{"compound": "B2 TiRu", "space_group": "Pm3̄m", "method": "PBE", "B_0 [GPa]": 215}
{"compound": "orthorhombic MgCaS₂", "space_group": "Imma", "method": "PET-MAD-S 1.6 (machine-learned potential)", "B_0 [GPa]": 69}
{"compound": "orthorhombic Ga₃PAs₂", "space_group": "Imm2", "method": "GFN1-xTB (tight binding)", "B_0 [GPa]": 61}
{"compound": "monoclinic HgAgPS₃", "space_group": "Cc", "method": "PET-OMAD-S (machine-learned potential)", "B_0 [GPa]": 37}
{"compound": "cubic lanthanum monoarsenide", "space_group": "F4̄3m", "method": "SevenNet-0 (machine-learned potential)", "B_0 [GPa]": 52, "measured": "LaAs (Fm-3m): bulk modulus = 92 GPa"}
{"compound": "trigonal AlGaPSb", "space_group": "P3m1", "method": "PBE", "B_0 [GPa]": 58}
{"compound": "La2FeAlO6", "space_group": "Fm-3m", "method": "PET-OMat-S (machine-learned potential)", "remark": "not the ground state", "B_0 [GPa]": 165}
{"compound": "GaAlSb2", "space_group": "P-4m2", "method": "PBE", "B_0 [GPa]": 47}
{"compound": "rocksalt sodium iodide", "method": "PET-OMAD-S+D3(BJ) (machine-learned potential)", "B_0 [GPa]": 20, "measured": "bulk modulus = 14.9 GPa (ultrasonic)"}
{"compound": "zincblende gallium monoarsenide", "space_group": "F4̄3m", "method": "PBEsol", "B_0 [GPa]": 69, "measured": "bulk modulus = 75 GPa (cubic)"}
{"compound": "ScInO3", "space_group": "R3c", "method": "PBEsol", "B_0 [GPa]": 175}
{"compound": "Co2ZrSi6", "space_group": "P-3m1", "method": "PET-OMat-S (machine-learned potential)", "B_0 [GPa]": 137}
{"compound": "orthorhombic Sn₂Ag₃Ni₃", "space_group": "Pmm2", "method": "MACE-MPA-0 (machine-learned potential)", "B_0 [GPa]": 97}
{"compound": "monoclinic Al₁₀Ni₃PtRh", "space_group": "Pm", "method": "MACE-MPA-0 (machine-learned potential)", "B_0 [GPa]": 125}
{"compound": "orthorhombic TiVSi₂", "space_group": "Pmmm", "method": "PBE", "B_0 [GPa]": 146}
{"compound": "tetragonal Cs₂Mg₂SbBi", "space_group": "P4mm", "method": "PET-OMat-S (machine-learned potential)", "B_0 [GPa]": 15}
{"compound": "monoclinic AgKN₂O₄", "space_group": "Cm", "method": "SevenNet-l3i5+D3(BJ) (machine-learned potential)", "B_0 [GPa]": 17}
{"compound": "InS", "space_group": "C2/m", "method": "PBE+D3(BJ)", "B_0 [GPa]": 36}
{"compound": "trigonal Cd₆S₅Se", "space_group": "P3m1", "method": "SevenNet-0 (machine-learned potential)", "B_0 [GPa]": 49}
{"compound": "hexagonal HfSiC₂", "space_group": "P6₃mc", "method": "SevenNet-l3i5 (machine-learned potential)", "B_0 [GPa]": 160}
{"compound": "zincblende cadmium monoxide", "method": "PBE", "B_0 [GPa]": 94, "measured": "CdO (halite, Fm-3m): bulk modulus = 148 GPa (static compression)"}
{"compound": "bcc elemental tantalum", "method": "PBE", "B_0 [GPa]": 195, "measured": "bulk modulus = 200 GPa (bcc)"}
{"compound": "orthorhombic B₂AlN₃", "space_group": "Imm2", "method": "SevenNet-l3i5 (machine-learned potential)", "B_0 [GPa]": 271}
{"compound": "monoclinic AlGaCu₂O₄", "space_group": "P2/m", "method": "MACE-MPA-0 (machine-learned potential)", "B_0 [GPa]": 148}
{"compound": "orthorhombic tellurium", "space_group": "Pmma", "method": "PBE", "B_0 [GPa]": 32, "measured": "Te (P3121): bulk modulus = 23 GPa (298 K)"}
{"compound": "orthorhombic MoIrO₅", "space_group": "Amm2", "method": "PET-OMat-S (machine-learned potential)", "B_0 [GPa]": 181}
{"compound": "WZ aluminium arsenide", "method": "CHGNet 0.3.0 (machine-learned potential)", "B_0 [GPa]": 59, "measured": "AlAs (zincblende, F-43m): bulk modulus = 74 GPa"}
{"compound": "cubic dimagnesium silicide", "method": "MACE-MPA-0 (machine-learned potential)", "B_0 [GPa]": 50, "measured": "bulk modulus = 55 GPa"}
{"compound": "orthorhombic Fe₄Ir₄La₃B₆", "space_group": "Fmm2", "method": "SevenNet-0 (machine-learned potential)", "B_0 [GPa]": 179}
{"compound": "hexagonal ScLuLa₂O₆", "space_group": "P6̄m2", "method": "SevenNet-l3i5 (machine-learned potential)", "B_0 [GPa]": 130}
{"compound": "KGeI3", "space_group": "Pm-3m", "method": "PET-OMat-S (machine-learned potential)", "B_0 [GPa]": 21}
{"compound": "orthorhombic SnGe₂WO₈", "space_group": "Cmm2", "method": "PET-MAD-S 1.6 (machine-learned potential)", "B_0 [GPa]": 196}